Calculated properties

ZnAuO2 [R-3m] was studied in r2SCAN, where its Re ε_r at 633 nm wavelength equals -2.2 and its optical dielectric constant (imaginary part, 633 nm) equals 1.7.

Ti5Rh6Ge [P2/m] was studied in r2SCAN, where its mean Bader atomic volume of titanium equals 9.6 Å³, its mean Bader atomic volume of rhodium equals 18.8 Å³ and its mean Bader atomic volume of germanium equals 13.4 Å³.